single interstitial Cu atom in a-Y2O3, defect charge 0, ensemble average over cells by r2SCAN (remark: a learned potential made the glass; charge or spin leaves the guest in some cells) => Bader charge of Cu at the migration saddle point 0.42 e, M_tot (migration transition state) 1 Bohr magnetons, distance from Cu to its nearest atom at the transition state of migration 1.88 Å, deformation energy of the glass at the diffusion transition state 0.81 eV
single interstitial Cu atom in a-Ta3N5, q = +1, average of the lowest-energy sites of the cells by r2SCAN (remark: a learned potential made the glass) => Q_B(Cu) 0.66 e, total spin moment M_tot 0 Bohr magnetons
adsorbate-free Cu (111) facet, surface Cu atom (bonded to 9 Cu, and to Cl of the adsorbate; level with the adsorbate-free surface's top heavy atom; one of 7 alike) beside the adsorbed product of the step MoCl5 → MoCl4* + Cl*, surface coverage 1.14 nm⁻² by r2SCAN on r2SCAN+rVV10 geometries (remark: the product may have lower forms) => net Bader charge of the copper atom in the ground state 0.16 e, q_Bader(Cu) with the core hole (hole charge included) 0.66 e, CLS_max − CLS_min for Cu 2p3/2 over like atoms (initial state) 0.08 eV
single interstitial Cu atom in a-ZrSiO4, q = +1, average of the lowest-energy sites of the cells by r2SCAN (remark: a learned potential made the glass) => Q_B(Cu) 0.73 e, total spin moment M_tot 0 Bohr magnetons
NiAl in Pm-3m, Cu on Al's site at the antiphase boundary on (110), with a shift of 1/2[1-11], after sliding sideways from the ideal structure by r2SCAN => copper Bader net charge at the nearest site to the fault plane -0.28 e, nearest-neighbour distance of Cu at the site closest to the fault plane 2.508 Å, Bader charge on Cu in the bulk-like region far from the fault -0.11 e, nearest-neighbor distance of Cu far from the fault 2.51 Å, defect relaxation volume away from the fault, in the bulk-like region -1.8 Å³
tetragonal Ti2CN in I4_1/amd, Cu interstitial migration, alloy with ordered site occupancies by r2SCAN => Bader charge on Cu at the saddle point 0.26 e, local magnetic moment on Cu in the transition state 0.0 Bohr magnetons, V_rel (saddle point) 18.6 Å³, nearest copper-nitrogen distance at the transition state 1.76 Å, nearest copper-carbon distance at the transition state 1.82 Å, nearest copper-titanium distance at the transition state 2.04 Å
one Cu atom on free-standing pristine graphene, at 6% biaxial tension, at its adsorption site by r2SCAN+rVV10 => Q_B(Cu) 0.21 e, d_min(Cu–C) 2.08 Å
hexagonal titanium silicon carbide (Ti3SiC2) in P6_3/mmc, vacancy-assisted Cu migration, substitutional on the Si site, paired with V_Si by r2SCAN => Bader charge on Cu at the saddle point -0.84 e, local magnetic moment on Cu in the transition state 0.0 Bohr magnetons, V_rel (saddle point) 3.9 Å³, nearest copper-titanium distance at the transition state 2.69 Å, nearest copper-silicon distance at the transition state 2.74 Å